DFT results

GGA-PBEsol run on Sn (Fm-3m) finished: density of states N(E) averaged over approximately EF ± 0.2 eV = 0.532 states/eV per atom, average band velocity magnitude at EF = 14.88 10⁵ m/s
PBEsol+U run on Ba₂SrHfTi₂O₉ (Cmmm) finished: electron band mass = 0.65 m_0
rev-vdW-DF2 run on MgGeSi2O6 (R3) finished: hole effective mass mh* harmonically averaged over directions = 1.270 m_0
GGA-PBE run on Mg₃ZnS₃Te (Amm2) finished: electron band mass = 0.22 m_0
GGA-PBEsol run on pyrite-type SiP2 (Pa-3) finished: ΔEf = -0.21 eV atom⁻¹
HSE06@PBE run on rutile SnO2 (P42/mnm), (001) surface, 9.6 Å film finished: calculated Eg (direct) = 2.250 eV; vs expt.: bulk SnO2 (P42/mnm): band gap = 3.54 eV
GGA-PBE run on CsKH₂F₄ (I422) finished: orientationally averaged electronic relative permittivity εr,∞ = 2.104, direction-averaged n(0) = 1.450, optical anisotropy Δn (ne − no) = -0.012
r²SCAN run on TaNb2C3 (Immm), (010) surface, 9.0 Å film (remark: doubtful: the k-mesh, or the interpolation on it, may be too coarse) finished: density of states N(E) averaged over approximately EF ± 0.2 eV = 0.356 states/eV per atom
GGA-PBE run on HfMoN2 (P-6m2) (remark: doubtful: it includes the strain energy of another functional's geometry) finished: ΔEf = -0.82 eV atom⁻¹
PET-OMAD-S (machine-learned potential) run on C49 zirconium disilicide, substitutional Sn on the Si site (Sn(Si)) (next to 4 Si and 4 Zr), biaxial ε∥ = +1.2% on (001), doping level 1/20 finished: ΔE_sub = 0.50 eV
GGA-PBEsol run on ScAlN₂ (P3m1), substitutional O on the N site (O(N)) (next to 3 Al and 1 Sc), 1/18 substitution (remark: doubtful) finished: total spin moment ms of the cell = 0.481 μB, maximum local spin moment = 0.060 μB
DFT-LDA run on Ti₂Nb₃N₅ (P6̄m2), substitutional Hf on the Ti site (Hf(Ti)), 25% Hf substitution finished: density of states N(E) averaged over approximately EF ± 0.4 eV = 0.425 states/eV per atom
GGA-PBEsol run on TiCrB4 (P6/mmm), Hf substituting for Ti, 1 in 4 finished: density of states N(E) averaged over approximately EF ± 0.4 eV = 0.490 states/eV per atom, degree of spin polarisation around EF = 38.19 %, total spin moment ms of the cell = 4.612 μB, maximum local spin moment = 1.170 μB
GGA-PBE run on YPbPS, (110) surface slab, roughly 12 angstroms thick, using the ordered phase's crystallographic axes (remark: doubtful) finished: density of states N(E) averaged over approximately EF ± 0.2 eV = 0.071 states/eV per atom
PET-OMat-S (machine-learned potential) run on Pt₄SiGe₃ (Pm) finished: arithmetic mean of the Voigt and Reuss shear moduli = 44.71 GPa, Young's modulus E in the Hill approximation = 121.9 GPa, ω_max(Γ) of the simulation cell = 359.2 cm-1, energy of mixing ΔE_mix (reference states: PtSi and PtGe, both in space group Pnma) = 3.405 meV per atom, Poisson's ratio νH in the Hill approximation = 0.364, longitudinal sound speed in the polycrystalline material = 4.015 km s⁻¹
DFT-LDA run on cubic lithium bismuthide, substitutional Ca on the Li site (Ca(Li)) (next to 4 Bi and 4 Li), 1/24 substitution (remark: doubtful: it includes the strain energy of another functional's geometry) finished: ΔE_sub = 0.77 eV